Calculated properties

the fcc Cu(111) / 15.1 O atoms per nm² / fcc Cu(111) junction (listed from the bottom up, close-packed rows parallel, the two leads aligned) was studied in r2SCAN (remark: an idealized interface), where its average Bader charge per O atom in the interlayer equals -1.10 e and its shortest O–Cu interatomic distance equals 1.82 Å.